According to PBE, Hg2SSe (space group P3m1, no. 156) has a volume per atom of 28.9 Å³ per atom.